First-principles data

Q: What does MACE-MPA-0+D3(BJ) (machine-learned potential) give for triclinic C$_{18}$H$_4$Cl$_4$As$_4$S$_4$ (P$\bar{1}$, #2) (at 2 GPa)?
A: The lowest optical phonon frequency at Γ (imaginary shown as negative) is 63.73 cm⁻¹.